Computed values

- gas-phase ion-pair formation e⁻ + [AlMe2Cl]2 → AlMe2Cl⁺ + AlMe2Cl⁻ + e⁻: CCSD(T)//ωB97X-D3(BJ) (remark: not checked against measurements) thermochemical reaction threshold ΔE(0 K) 10.51 eV
- dissociative electron attachment to gas-phase SeOF yielding SeF⁻ + O: ωB97M-V//ωB97X-D3(BJ) (remark: not checked against measurements) thermochemical reaction threshold ΔE(0 K) 2.05 eV
- gas-phase negative-ion formation process CoI + e⁻ → I⁻ + Co: PBE0-D3(BJ)//ωB97X-D3(BJ) (remark: not checked against measurements) thermochemical reaction threshold ΔE(0 K) -0.19 eV
- the gas-phase dissociative ionization e⁻ + Ge(NHMe)4 → Ge(NHMe)3⁺ + NHMe + 2 e⁻: r2SCAN-D4//ωB97X-D3(BJ) (remark: not checked against measurements) thermochemical reaction threshold ΔE(0 K) 8.87 eV
- loss of H⁻ from LaHCl₂ on gas-phase electron attachment to leave neutral LaCl₂: PBE0-D3(BJ)//ωB97X-D3(BJ) (remark: not checked against measurements) thermochemical reaction threshold ΔE(0 K) 2.19 eV
- gas-phase DEA pathway of MnCl(CO)₄ with MnCl(CO)₃⁻ as the ionic fragment and CO as the neutral fragment: PBE0-D3(BJ)//ωB97X-D3(BJ) (remark: not checked against measurements; the double hybrid and the other functionals disagree) thermochemical reaction threshold ΔE(0 K) -1.11 eV
- gas-phase dissociative ionization e⁻ + TiCl3(NEt2) → TiCl3⁺ + NEt2 + 2 e⁻: B2GP-PLYP-D3(BJ)//ωB97X-D3(BJ) (remark: not checked against measurements) thermochemical reaction threshold ΔE(0 K) 12.19 eV
- gas-phase dissociative electron attachment e⁻ + PdCp(NH2) → Pd(NH2) + Cp⁻: B2GP-PLYP-D3(BJ)//ωB97X-D3(BJ) (remark: not checked against measurements) thermochemical reaction threshold ΔE(0 K) 0.77 eV
- ionizing collision of an electron with a free SnH₂Br₂ molecule producing SnH₂Br + Br⁺ + 2e: ωB97M-V//ωB97X-D3(BJ) (remark: not checked against measurements) thermochemical reaction threshold ΔE(0 K) 14.95 eV
- gas-phase dissociative ionization e⁻ + HCOOMe → CH2OCHO + H⁺ + 2 e⁻, parent molecule: methyl formate: B2GP-PLYP-D3(BJ)//ωB97X-D3(BJ) (remark: this method's mean absolute error is over its lab check's limit) thermochemical reaction threshold ΔE(0 K) 17.71 eV
- gas-phase dissociative ionization e⁻ + HfCpF → HfCp⁺ + F + 2 e⁻: PBE0-D3(BJ)//ωB97X-D3(BJ) (remark: not checked against measurements; a ground state's spin is unsure) thermochemical reaction threshold ΔE(0 K) 12.73 eV
- e + InHFCl → H + InFCl+ + 2e (dissociative ionization, gas phase): PBE0-D3(BJ)//ωB97X-D3(BJ) (remark: not checked against measurements) thermochemical reaction threshold ΔE(0 K) 11.28 eV
- gas-phase dissociative ionization e⁻ + PH2(SiMe3) → PH2⁺ + SiMe3 + 2 e⁻: B2GP-PLYP-D3(BJ)//ωB97X-D3(BJ) (remark: not checked against measurements) thermochemical reaction threshold ΔE(0 K) 12.96 eV
- dissociative electron attachment to gas-phase SO₂(OH) yielding SO(OH)⁻ + O: CCSD(T)//ωB97X-D3(BJ) (remark: not checked against measurements) thermochemical reaction threshold ΔE(0 K) 2.69 eV
- the gas-phase dissociative ionization e⁻ + BEt → B⁺ + C2H5 + 2 e⁻: CCSD(T)//ωB97X-D3(BJ) (remark: not checked against measurements) thermochemical reaction threshold ΔE(0 K) 11.93 eV
- gas-phase dissociative ionization e⁻ + SnH3(NMe2) → SnH3 + NMe2⁺ + 2 e⁻: r2SCAN-D4//ωB97X-D3(BJ) (remark: not checked against measurements; a ground state's spin is unsure; the ion is taken intact, though it has a lower isomer) thermochemical reaction threshold ΔE(0 K) 10.87 eV
- gas-phase dissociative ionization e⁻ + Mo(PhEt)(CO)2 → Mo(CO)2 + PhEt⁺ + 2 e⁻, PhEt: ethylbenzene: B2GP-PLYP-D3(BJ)//ωB97X-D3(BJ) (remark: not checked against measurements; a ground state's spin is unsure) thermochemical reaction threshold ΔE(0 K) 12.09 eV
- the gas-phase dissociative ionization e⁻ + pyrazine → C4H3N2⁺ (SMILES [c]1cnccn1) + H + 2 e⁻: ωB97M-V//ωB97X-D3(BJ) thermochemical reaction threshold ΔE(0 K) 12.63 eV
- gas-phase ion-pair formation e⁻ + BCl(NMe3) → BCl⁻ + NMe3⁺ + e⁻: r2SCAN-D4//ωB97X-D3(BJ) (remark: not checked against measurements) thermochemical reaction threshold ΔE(0 K) 7.90 eV
- e + SiH₃(NiPr₂) → H + SiH₂(NiPr₂)+ + 2e (dissociative ionization, gas phase): r2SCAN-D4//ωB97X-D3(BJ) (remark: not checked against measurements) thermochemical reaction threshold ΔE(0 K) 9.67 eV
- fragmentation of gaseous SeO₂(OH) into SeO₂ and OH⁻ upon electron capture: CCSD(T)//ωB97X-D3(BJ) (remark: not checked against measurements) thermochemical reaction threshold ΔE(0 K) -0.85 eV
- gas-phase ion-pair formation e⁻ + YCl2(NEtMe) → YCl2⁻ + NEtMe⁺ (rearranged) + e⁻: B2GP-PLYP-D3(BJ)//ωB97X-D3(BJ) (remark: not checked against measurements) thermochemical reaction threshold ΔE(0 K) 7.44 eV
- gas-phase dissociative electron attachment e⁻ + RuCpH(CO)2 → RuCp(CO)2 + H⁻: B2GP-PLYP-D3(BJ)//ωB97X-D3(BJ) (remark: not checked against measurements) thermochemical reaction threshold ΔE(0 K) 2.68 eV
- dissociative electron attachment to gas-phase PH(OH) yielding P(OH)⁻ + H: PBE0-D3(BJ)//ωB97X-D3(BJ) (remark: not checked against measurements) thermochemical reaction threshold ΔE(0 K) 2.50 eV